Calculated properties

Formula & Symmetry & Case & Theory & Maximum directional lattice thermal conductivity at 500 K from the Boltzmann transport equation with r2SCAN [W/m-K] & Lattice contribution to the thermal conductivity at 500 K (directional average, single isotope per element, r2SCAN + BTE) [W/m-K] & Γ$_{4ph}$/Γ$_{total}$ of heat-carrying phonons at 500 K (r2SCAN, BTE) [%] & Phonon MFP at 50% of cumulative κ$_{L}$ at 500 K from the Boltzmann transport equation with r2SCAN [nm] & r2SCAN-BTE κ$_{l}$ ∥ a at 500 K [W/m-K] & Phonon thermal conductivity along b at 500 K from r²SCAN Boltzmann transport calculations [W/m-K] \\
\hline
wurtzite gallium nitride & P6$_{3}$mc, hexagonal & temperature: 500 & r2SCAN meta-GGA & 125.73 & 149.74 & 13.3 & 185.0 & 125.73 & 125.73 \\